First-principles data

formula; symmetry; method; result
orthorhombic IrLiMgO4; Imma, #74; DFT-r2SCAN; "electrons per atom (filled shells, Ir 5d) 6.4; band centre from the valence band top (filled shells, Ir 5d) -4.07 eV; electrons per atom (filled shells, O 2p) 5.1; band centre from the valence band top (filled shells, O 2p) -3.53 eV"
monoclinic Ag3O4; P2_1/c, #14; DFT-r2SCAN; "electrons per atom (filled shells, Ag 4d) 9.2; band centre from the Fermi level (filled shells, Ag 4d) -4.49 eV; electrons per atom (filled shells, O 2p) 4.9; band centre from the Fermi level (filled shells, O 2p) -3.80 eV"